Computed values

With r2SCAN+rVV10//rev-vdW-DF2, we obtain for N adatom overlayer on W(110) (1.14 nm² cell) a mean reaction energy per adsorbate for forming the adlayer from N2(g), at 14.1 nm⁻² of -1.53 eV. With ωB97M-V//PBE0-D3(BJ), we obtain for the gas-phase reaction SiHF3 → SiF2 + HF (remark: this method missed its lab check on main-group barriers) a ΔH‡ at 298 K for one step of 353.1 kJ/mol.